- monoclinic HfO₂(-111) hydroxylated to 2.3 bridged and 2.3 terminal OH groups/nm², surface Hf atom (bonded to 6 O, and to N of the adsorbate; 1.5 Å below the adsorbate-free surface's top heavy atom) beside intact adsorbed SiH(NMe2)3, adsorbed at an areal density of 0.76/nm²: r2SCAN ΔSCF on r2SCAN+rVV10 geometries (remark: its lab check passed, but had no case like this; its calibration, in a metal, may not carry over; less sure for a transition metal in a compound) BE(Hf 4f7/2) relative to E_vac of the surface prior to adsorption (single-line experimental calibration) 21.52 eV